Within r2SCAN, substitutional F at the O site in an amorphous HfO2 stack between TiN(001) electrodes with 5.2 extra O/nm² (in amorphous HfO2, 5.2 Å from the outermost electrode layer at interface 1, site with 3 Hf nearest neighbours, areal density 8.6×10¹³ cm⁻²) (remark: one site in one model; the charge is unsure) is found to have a charge state at the electrode's Fermi level of 1 e.